| formula | space group | system | functional | remark | result |
|---|---|---|---|---|---|
| amorphous GaZnO_x (Ga/Zn = 1/2) | - | H atom (neighbours Ga at 1.58 Å (which has 3 O), Zn at 1.89 Å (3 O); nearest O at 2.60 and 2.63 Å) at an O vacancy holding one H (charge -1; as H on metal; the missing O was bonded to 2 Ga and 1 Zn; nearest metals Zn at 1.8 Å, Ga at 1.9 Å, Ga at 2.1 Å, Zn at 2.7 Å and Ga at 3.4 Å) | LAK on r2SCAN geometries | such values missed their lab check, which had only other elements; a learned potential made the glass; metals trap two of the electrons, and in HSE06 such forms are almost never as stable as charge +1 | ²H quadrupole coupling constant C_Q 0.079 MHz; quadrupolar asymmetry parameter η_Q 0.19 |
| c-[C(CH)CCCCH(O)]* → CHC(C)CH(O)CC* on Ir(100) | - | - | RPBE//rev-vdW-DF2 | not checked against measurements | reaction energy with each species adsorbed separately -0.22 eV |
| a-In–Ga–Zn–O with cation ratio In:Ga:Zn = 3:2:1 | - | O atom (bonded to 2 In, 1 Ga and 1 Zn; 3.53 Å from the defect) at an O vacancy with one H 6.8 Å away (charge +1; as H on metal; the missing O was bonded to 2 In, 1 Ga and 1 Zn; the metals nearest to the vacant site are Zn at 1.9 Å, In at 1.9 Å, Ga at 2.3 Å, In at 2.5 Å and In at 3.4 Å) | r2SCAN | such values missed their lab check; a learned potential made the glass; includes a lasting rearrangement of the glass | oxygen-17 quadrupolar coupling C_Q 2.10 MHz; quadrupolar asymmetry parameter η_Q 0.72 |
| ZrHfO₄ | Pc, monoclinic | defect pair of a lanthanum atom occupying a hafnium lattice site and a carbon atom occupying an oxygen lattice site (La(Hf)–C(O)), an ordered alloy, in its lowest form at each charge | HSE06 | not checked against measurements | formation energy change ΔE_form at the VBM for defect charge +1 and a -1.5% hydrostatic change in cell volume 342 meV; formation energy change ΔE_form at the VBM for defect charge +1 and a +1.5% hydrostatic change in cell volume -346 meV; E_form(ε_biax = -2%) − E_form(ε_biax = 0), (001) plane, q = +1, E_F = E_V 821 meV; E_form(ε_biax = +2%) − E_form(ε_biax = 0), (001) plane, q = +1, E_F = E_V -823 meV; change in defect formation energy at -1% strain under uniaxial stress along [100], charge state +1, Fermi level at the VBM 251 meV; change in defect formation energy at +1% strain under uniaxial stress along [100], charge state +1, Fermi level at the VBM -252 meV |
| Si₂H₆* + Cl* → SiH₃SiH₂* + HCl* on Mo(321) predosed to 7.2 Cl per nm² | - | 1.11 nm² cell | optB88-vdW//rev-vdW-DF2 | not checked against measurements; the layer rearranges into a higher form than its reference, and a lower one may exist; an adsorbed state may be short-lived; it may split as it lands; an adsorbate has partly split | reaction energy with each species adsorbed separately 0.64 eV |
| bulk NiO | Fm-3m | etch reaction NiO(s) + 2 HCl(g) + TMEDA(g) → NiCl2(TMEDA)(g) + H2O(g) (TMEDA = tetramethylethylenediamine) | HSE06-D3(BJ)//r2SCAN+rVV10 | only r2SCAN+rVV10 has a lab check's verdict | overall reaction energy, normalised to the number of atoms removed -1.44 eV |
| monoclinic HfO₂ | - | defect pair of interstitial lithium and a barium atom occupying a hafnium lattice site (Liᵢ–Ba(Hf)), charge 0, spin 1/2, about C1 symmetry, nucleus: Hf with 7 O at 2.02 to 2.22 Å, 2.17 Å from the atom with the most spin | DD-PBE0 on HSE06 geometries | this charge is never the stable one; the isotropic part lacks core polarization | A_iso(¹⁷⁷Hf) -10.6 MHz; dipolar ¹⁷⁷Hf hyperfine coupling constant T (A∥ = a_iso + 2T) -0.56 MHz |
| amorphous GaZnO_x (Ga/Zn = 1/1) | - | Ga atom (bonded to 4 O; to 5 O without the defect; 2.83 Å from the defect) at an O vacancy with one H 3.9 Å away (charge -1; as H on metal; the missing O was bonded to 3 Ga; the metals nearest to the vacant site are Ga at 1.3 Å, Ga at 1.5 Å, Zn at 1.8 Å, Zn at 3.2 Å and Zn at 3.3 Å) | r2SCAN | not checked against measurements; a learned potential made the glass; metals trap two of the electrons; without the cell's charged background, about 0.2 eV higher per unit of positive charge; with the core hole its sign may differ | initial-state Ga 1s binding energy relative to the average for gallium in the defect-free film -0.21 eV; Ga 1s BE shift (initial state only, same atom, defective minus pristine) -0.37 eV |
| transition state in the aqueous cleavage of the Nb-N bond of NbO(OH)2-NHNbO(OH)2 (a cluster model of the oxidised surface of a nitride of Nb) by acid hydrolysis with H3O⁺ | - | 3 further explicit waters, etchant at 1 mol/L, hydrolysis; at this point: Nb-N breaks | ωB97M-V/SMD//B3LYP-D4 | - | Nb-N WBO (bond to leaving group) 0.05; intrinsic atomic orbital partial charge on the central niobium atom 1.86 e; partial charge on the leaving nitrogen from intrinsic atomic orbital analysis -0.89 e |
| amorphous form of AlOF | - | ligand transfer F* + AlH(CH3)2 → H* + AlF(CH3)2, which hands H to a top Al atom (originally bonded to 4 F and 2 O), 1.39 nm² cell | rev-vdW-DF2//r2SCAN+rVV10 | r2SCAN+rVV10 missed its lab check on barriers; a higher saddle may lie on the way; a lower path may exist; a more strongly bound state lies off this path; one site of one small amorphous model; the barrier may be largely the molecule's release from another site; the ligand ends on another atom; the saddle may be that of another motion; the starting site has a lower form | overall barrier height with desorption, max(E_j − E_i) for state j after state i 1.75 eV |
| monoclinic ZrO₂ | P2₁/c, monoclinic | defect pair of a niobium atom occupying a zirconium lattice site and a germanium atom occupying a zirconium lattice site (Nb(Zr)–Ge(Zr)), charge 0, spin 1/2, about C1 symmetry, nucleus: Nb with 7 O at 1.94 to 2.30 Å, part of the defect, 3.88 Å from the atom with the most spin | r2SCAN on HSE06 geometries | transition-metal guests' couplings missed their lab check; this charge is never the stable one; in a test radical the isotropic part was over 25% off the all-electron value | ⁹³Nb isotropic hyperfine coupling constant -11.9 MHz; anisotropic hyperfine constant b of ⁹³Nb (A∥ = a + 2b) 2.09 MHz |
| dangling bond of O3≡Ge• type near the Ge(001)/GeO₂ interface | - | 3.7 Å into the amorphous GeO2 from interface 2, total charge 0, reaction: Ge-H + HCl → Ge-Cl + H2 | r2SCAN+rVV10 + transition-state theory with a kT/h prefactor | one path at one site in one model; an end point may not be fully relaxed; not checked against measurements | log10(k_reverse [s⁻¹]) at 125 °C, incl. ZPE -12.1; log10(k_reverse [s⁻¹]) at 400 °C, incl. ZPE -1.7 |